First-principles data

A (110)-oriented film of Au (around 13 Å in thickness) was studied in DFT (PBE), where its electronic density of states near the Fermi level (within about 0.2 eV) equals 0.285 states/eV per atom.